First-principles data

FePt4 [I4/m], (121) surface; r²SCAN (remark: on (121), S next to Fe, H to Pt, at a higher saddle than the lowest, with the bond at 1.84 Å); r2SCAN transition-state energy for H2S dissociation -0.461 eV